compound; case; functional; remark; result
the reaction CF2C(O)CHC(CF3)O* → CF3C(O)CHC(CF)O* + F* on Ru(0001); -; RPBE//rev-vdW-DF2; not checked against measurements; reaction energy (each species adsorbed separately) -0.27 eV
bare Mo(110); "reaction C4H10O3P* + H2O → BuPO3H2 + OH* at a full inhibitor layer of butylphosphonic acid (bound by BuPO3H2 → PC4H10O3* + ½ H2; 5.9 per nm²), 1.54 nm² cell"; optB88-vdW//r2SCAN+rVV10; r2SCAN+rVV10 missed its lab check on layers' densities and losses; "reaction energy (from the separated reactants to the adsorbed products) 0.56 eV; reaction energy (from the separated reactants to the separated products) 0.74 eV; reaction energy (from the separated reactants to the separated products, with the surface annealed) 0.40 eV; desorption energy of the gaseous product 0.18 eV"